Calculated properties

Within r2SCAN, LaNiIn (C2/m) is found to have a nearest neighbours (La–Ni) of 2.64 Å and a nearest neighbours (Ni–In) of 2.65 Å.